triclinic MnCuO2 in P-1, #2, pressurized to 3 GPa
functional: PBE
CBM effective mass: 0.88 m_e

triclinic Ge3Se2S4 in P-1, #2
functional: r2SCAN+D3(BJ)
remark: doubtful
CBM effective mass: 0.34 m_e

orthorhombic Al2GaN3 in Immm, #71
functional: PBE+D3(BJ)
CBM effective mass: 0.37 m_e

sillimanite (Al2SiO5) in Pnma
functional: PBE
CBM effective mass: 0.42 m_e